Computed values

With PBEsol, we obtain for Ta10SiGe in C2/m an average bond length from Ge to its 14 closest atoms of 2.979 angstrom and an average bond length from Si to its 14 closest atoms of 2.973 angstrom.